Simulation summary

| Crystal | Symmetry | Theory | Remark | Mixing enthalpy with respect to F-43m ScCoTe and F-43m LaCoTe [meV/atom] |
|---|---|---|---|---|
| cubic La3ScCo4Te4 | P-43m, No. 215 | DFT (PBE) | doubtful: the cell and its end members may not have kept one structure | 40.00 |
| tetragonal LaScCo2Te2 | P-4m2, No. 115 | SevenNet-0 (machine-learned potential) | - | 23.95 |